{"formula": "In₂Al₃P₂As₃", "sg": "R3m", "case": "pressurized to 8 GPa", "xc": "DFT (r2SCAN)", "lowest optical phonon at the zone centre (negative if imaginary) [cm⁻¹]": 34.68}
{"formula": "YSeH", "sg": "P-6m2", "xc": "DFT (LDA)", "lowest optical phonon at the zone centre (negative if imaginary) [cm⁻¹]": 197.0}
{"formula": "LiAuB₂Si₂", "sg": "P3̄m1", "xc": "PET-OMat-S (machine-learned potential)", "lowest optical phonon at the zone centre (negative if imaginary) [cm⁻¹]": -98.97}
{"formula": "α-NiS", "xc": "MACE-MPA-0 (machine-learned potential)", "lowest optical phonon at the zone centre (negative if imaginary) [cm⁻¹]": 72.30}
{"formula": "WC-type MoC", "case": "+1% [0001] uniaxial strain, lateral dimensions fixed", "xc": "DFT (LDA)", "lowest optical phonon at the zone centre (negative if imaginary) [cm⁻¹]": 537.5}
{"formula": "In₂AlAs₂Sb", "sg": "P3m1", "case": "pressurized to 1 GPa", "xc": "DFT (LDA)", "lowest optical phonon at the zone centre (negative if imaginary) [cm⁻¹]": 33.49}
{"formula": "MgGeN₂", "sg": "R3m", "case": "pressurized to 15 GPa", "xc": "DFT (PBE)", "lowest optical phonon at the zone centre (negative if imaginary) [cm⁻¹]": 140.3}
{"formula": "rutile TiO₂", "sg": "P4₂/mnm", "case": "sheared by +4.5% between the [001] and [100] axes", "xc": "DFT (PBEsol)", "remark": "doubtful", "lowest optical phonon at the zone centre (negative if imaginary) [cm⁻¹]": -55.28}
{"formula": "cubic RbPbI₃", "sg": "Pm3̄m", "xc": "PET-OMAD-S (machine-learned potential)", "lowest optical phonon at the zone centre (negative if imaginary) [cm⁻¹]": -32.69}
{"formula": "CaLi2", "sg": "I4/mmm", "xc": "PET-OMat-S (machine-learned potential)", "lowest optical phonon at the zone centre (negative if imaginary) [cm⁻¹]": 162.1}
{"formula": "K₄SnP₂", "sg": "R3̄m", "xc": "DFT (PBEsol)", "lowest optical phonon at the zone centre (negative if imaginary) [cm⁻¹]": -144.2}
{"formula": "2H-SiC", "case": "+1.2% equibiaxial strain in (101̄0)", "xc": "PET-MAD-S 1.6 (machine-learned potential)", "lowest optical phonon at the zone centre (negative if imaginary) [cm⁻¹]": 261.2}
{"formula": "In2YAlN4", "sg": "Pm", "xc": "DFT (PBEsol)", "lowest optical phonon at the zone centre (negative if imaginary) [cm⁻¹]": 83.23}
{"formula": "1T-TaSe₂", "sg": "P3̄m1", "xc": "r2SCAN+rVV10", "lowest optical phonon at the zone centre (negative if imaginary) [cm⁻¹]": 149.5}
{"formula": "Sr₂ZrNbO₆", "sg": "P4/m", "xc": "MACE-MPA-0 (machine-learned potential)", "lowest optical phonon at the zone centre (negative if imaginary) [cm⁻¹]": 20.63}
{"formula": "sinoite (Si₂N₂O)", "case": "pressurized to 16 GPa", "xc": "DFT (LDA)", "lowest optical phonon at the zone centre (negative if imaginary) [cm⁻¹]": 215.4}
{"formula": "fluorite-type PtAl₂", "sg": "Fm3̄m", "xc": "TPSS", "lowest optical phonon at the zone centre (negative if imaginary) [cm⁻¹]": 234.1}
{"formula": "TiNiGe half-Heusler", "xc": "rSCAN", "lowest optical phonon at the zone centre (negative if imaginary) [cm⁻¹]": 246.1}
{"formula": "LaLuN2", "sg": "P4/mmm", "xc": "AM05", "lowest optical phonon at the zone centre (negative if imaginary) [cm⁻¹]": -381.9}
{"formula": "KF", "sg": "Fm3̄m", "case": "+1.6% equibiaxial strain in (001)", "xc": "DFT (LDA)", "lowest optical phonon at the zone centre (negative if imaginary) [cm⁻¹]": 187.5}
{"formula": "SiGe", "sg": "Pmma", "case": "-2% biaxial strain in the (100) plane", "xc": "GFN1-xTB (tight binding)", "lowest optical phonon at the zone centre (negative if imaginary) [cm⁻¹]": 77.26}
{"formula": "InCuO", "sg": "C2/m", "xc": "DFT (PBE)", "lowest optical phonon at the zone centre (negative if imaginary) [cm⁻¹]": -58.53}
{"formula": "YAlS₃", "sg": "R3̄c", "xc": "DFT (PBEsol)", "lowest optical phonon at the zone centre (negative if imaginary) [cm⁻¹]": -110.4, "mean electronic relative permittivity": 8.257, "long-wavelength refractive index (mean over directions)": 2.874}
{"formula": "Al2PAs", "sg": "P-4m2", "xc": "DFT (PBE)", "lowest optical phonon at the zone centre (negative if imaginary) [cm⁻¹]": 123.0}
{"formula": "ScBN₂", "sg": "P3m1", "xc": "PET-OMat-S (machine-learned potential)", "lowest optical phonon at the zone centre (negative if imaginary) [cm⁻¹]": -65.62}
{"formula": "TiNiAl₂", "sg": "Pmc2₁", "xc": "PET-OMat-S (machine-learned potential)", "lowest optical phonon at the zone centre (negative if imaginary) [cm⁻¹]": 90.80}
{"formula": "Al₄PAs₂Sb", "sg": "Amm2", "xc": "PET-OMat-S (machine-learned potential)", "lowest optical phonon at the zone centre (negative if imaginary) [cm⁻¹]": 48.56}
{"formula": "Cd₂ZnS₂Se", "sg": "I4̄m2", "xc": "DFT (PBEsol)", "lowest optical phonon at the zone centre (negative if imaginary) [cm⁻¹]": 40.98}
{"formula": "Al5P3As2", "sg": "R3m", "xc": "MACE-MPA-0 (machine-learned potential)", "lowest optical phonon at the zone centre (negative if imaginary) [cm⁻¹]": 63.10}
{"formula": "PdPtSe2S2", "case": "sheet, +2.25% uniaxial strain along a shortest lattice vector, other dimensions held", "xc": "DFT (PBEsol)", "lowest optical phonon at the zone centre (negative if imaginary) [cm⁻¹]": 93.12}
{"formula": "HgZnS₂", "sg": "P3m1", "xc": "PET-OMat-S (machine-learned potential)", "lowest optical phonon at the zone centre (negative if imaginary) [cm⁻¹]": 44.50}
{"formula": "In₂PSb", "sg": "P3m1", "xc": "DFT (PBE)", "lowest optical phonon at the zone centre (negative if imaginary) [cm⁻¹]": 36.43}